{"formula": "Cs₂In₃", "sg": "I4/mmm", "xc": "r²SCAN", "remark": "doubtful: it includes the strain energy of another functional's geometry", "E_f [eV/atom]": -0.31}